Calculated properties

At the r2SCAN ΔSCF level, an In atom (neighbours O at 2.10, 2.14, 2.21, 2.27, 2.33 and 2.45 Å; nearest metal In at 3.15 Å) in a-InGaZnO₄ obtained at a quenching rate of 270 K ps⁻¹ (defect-free, quenched sample 6) (remark: not checked against measurements; a learned potential made the glass) shows an In 3d BE shift vs. mean In BE of the defect-free film of 0.24 eV.

At the rev-vdW-DF2//r2SCAN+rVV10 level, the reaction O-H* + SiMe3(NEt2) → O-SiMe3* + HNEt2 (SiMe3(NEt2) = (diethylamino)trimethylsilane) on SiOCH, modeled as methylated amorphous SiO₂ with 2.8 Si-CH₃ and 1.4 OH per nm² (1.45 nm² cell) (remark: not checked against measurements; one patch of a glass that a learned potential made; the slab may have a lower form) shows a ΔE_r for forming the adsorbed products from the non-interacting reactants of -1.36 eV, a ΔE_rxn (separated reactants → separated products) of -0.98 eV and a desorption energy E_des of the gas-phase product of 0.38 eV.